Simulation summary

SrMg2Ga2N4 in P4/m was studied in r2SCAN, for its lowest face, where its surface energy equals 1.19 J/m² and its ionisation energy of the face equals 3.02 eV.